First-principles data

phonons alone in PBEsol, at 300 K run on orthorhombic BNbSi (Cmcm, No. 63) finished: 300 K mean free path of conduction electrons = 27.5 nm